Calculations on TiNbO4 (#119) (uniaxial strain ∥ [001]: -1%) with r2SCAN yield a softest optical mode frequency at q = 0 (negative if unstable) of 95.92 1/cm.
With HISS, we obtain for Rb3YCl6 (#148) (at the lattice parameters of Rb3LaCl6) a calculated E_gap of 6.99 eV.